MoO<sub>2</sub>Br<sub>2</sub>(ads) → MoO<sub>2</sub>Br(ads) + Br(ads) on Mo(110) at a H precoverage of 5.3 nm⁻², simulation cell of 1.12 nm² in the surface plane; RPBE//rev-vdW-DF2 (remark: it may split as it lands); activation barrier relative to the adsorbed reactant 0.42 eV
the reaction Ni(iPr-amd)* → Ni* + iPr-amd* on Al/Ni-terminated NiAl(110), iPr-amd: N,N'-diisopropylacetamidinate; RPBE//rev-vdW-DF2; activation barrier relative to the adsorbed reactant 1.34 eV
splitting of SiCl<sub>2</sub>(CH<sub>3</sub>)<sub>2</sub>* into co-products SiCl<sub>2</sub>CH<sub>3</sub>* and CH<sub>3</sub>* on the (0001) face of ruthenium; r²SCAN+rVV10//rev-vdW-DF2 (remark: the same calculation in rev-vdW-DF2 missed its lab check; the path may rise further; only an estimate, as no saddle converged; further bonds break past the saddle); activation barrier relative to the adsorbed reactant 0.21 eV; transition-state level on the energy profile, with the gas-phase reactant as zero -0.72 eV
splitting of chemisorbed Ir(CH<sub>2</sub>CHCH<sub>2</sub>) into a iridium adatom and adsorbed CH<sub>2</sub>CHCH<sub>2</sub> on Ir(111); r²SCAN+rVV10//rev-vdW-DF2 (remark: the same calculation in rev-vdW-DF2 missed its lab check); activation barrier relative to the adsorbed reactant 1.11 eV
Mo(HCl)(NH<sub>2</sub>)Cl* → Mo(NH<sub>2</sub>)Cl* + HCl* on the Mo/N-terminated β-Mo<sub>2</sub>N(001) surface; RPBE//rev-vdW-DF2 (remark: only an estimate, as no saddle converged); activation barrier relative to the adsorbed reactant 0.13 eV
the reaction CoCp2* → Co(cyclo[CCHCHCHCH])(Cp)* + H* on Co(0001); rev-vdW-DF2 (remark: this method missed its lab check; it probably has a faster way to split); activation barrier relative to the adsorbed reactant 0.27 eV; transition-state level on the energy profile, with the gas-phase reactant as zero -1.14 eV
the reaction Rh(CH2CHCH2)3* → Rh(CH2CHCH2)2(CH2CHCH)* + H* on Rh(111); RPBE//rev-vdW-DF2 (remark: it probably has a faster way to split; the reactant is unbound in this method, so this means little); activation barrier relative to the adsorbed reactant 0.87 eV
splitting of CH<sub>3</sub>N(CH)CH<sub>2</sub>* into co-products CH<sub>3</sub>NCH* and CH<sub>2</sub>* on the (111) face of copper; optB88-vdW//rev-vdW-DF2 (remark: the same calculation in rev-vdW-DF2 missed its lab check); activation barrier relative to the adsorbed reactant 1.39 eV